{"compound": "ZrO2 (polar orthorhombic, No. 29) doped with Ba and Mo on 3.12% and 3.12% of the cation sites respectively", "system": "σ = 0, single SQS configuration, Zr30BaMoO64", "method": "r²SCAN+rVV10", "remark": "not checked against measurements", "direction-averaged optical permittivity": 5.16}
{"compound": "ZrO2 with the monoclinic P21/c structure and dual cation substitution by Mg (6.25%) and Mo (6.25%)", "system": "σ = 0, single SQS configuration, Zr28Mg2Mo2O64", "method": "PBEsol", "remark": "not checked against measurements", "direction-averaged optical permittivity": 5.51}
{"compound": "HfO2 with the monoclinic P21/c structure and dual cation substitution by La (6.25%) and W (3.12%)", "system": "σ = 0, single SQS configuration, Hf29La2WO64", "method": "HSE06", "remark": "not checked against measurements", "direction-averaged optical permittivity": 4.31}
{"compound": "HfO2 with the monoclinic P21/c structure and dual cation substitution by La (6.25%) and P (6.25%)", "system": "σ = 0, single SQS configuration, Hf28La2P2O64", "method": "PBEsol", "remark": "not checked against measurements", "direction-averaged optical permittivity": 4.79}
{"compound": "Sr-doped tetragonal (P42/nmc) Hf0.25Zr0.75O2 with Sr on 6.25% of cation sites and compensating vacancies on 3.12% of O sites", "system": "σ = 0, single SQS configuration, Zr23Hf7Sr2O62", "method": "r²SCAN+rVV10", "remark": "not checked against measurements; the tetragonal cell is distorted, and is tetragonal only on average; nearer to cubic than to tetragonal", "direction-averaged optical permittivity": 4.90}
{"compound": "anion-substituted t-phase HfO2 (P42/nmc) with 3.12% N and 3.12% H on anion sites", "system": "supercell of Hf32O60N2H2, σij = 0 for all components", "method": "LDA", "remark": "not checked against measurements", "direction-averaged optical permittivity": 5.39}
{"compound": "tetragonal (P42/nmc) ZrO2 with Mg on 6.25% of the cation sites and Ta on 12.5% of the cation sites", "system": "stress-free, one quasi-random Zr26Ta4Mg2O64 cell", "method": "PBEsol", "remark": "not checked against measurements", "direction-averaged optical permittivity": 5.53}
{"compound": "tetragonal (P42/nmc) HfO2 with Tb on 18.8% of the cation sites and compensating vacancies on 4.69% of the O sites", "system": "stress-free, one quasi-random Hf26Tb6O61 cell", "method": "r2SCAN", "remark": "not checked against measurements; the tetragonal cell is distorted, and is tetragonal only on average; nearer to cubic than to tetragonal", "direction-averaged optical permittivity": 4.60}